BiLaOTe2 [P4/nmm] / r²SCAN+D4 (remark: doubtful: it includes the strain energy of another functional's geometry) / enthalpy of formation -1.74 eV/atom
indium carbide InC [P63/mmc] / r²SCAN (remark: doubtful: it includes the strain energy of another functional's geometry) / enthalpy of formation 1.29 eV/atom
ordered ZnS0.6Se0.4 [R3m] / PBE / enthalpy of formation -0.75 eV/atom
hafnium tungsten oxide HfWO5 [Pm] / optB88-vdW (remark: doubtful: it includes the strain energy of another functional's geometry) / enthalpy of formation -2.88 eV/atom